Computed values

Mg6GeO8 (Fm-3m) by MACE-MPA-0 (machine-learned potential) -> bulk modulus K 132 GPa
Pd13Si2 (P-1) by MACE-MPA-0 (machine-learned potential) -> bulk modulus K 151 GPa
MgAu8Al2 (C2/m) by EAM (force field) -> bulk modulus K 129 GPa
K2Rh2SeS3 (Cm) by r²SCAN -> bulk modulus K 68 GPa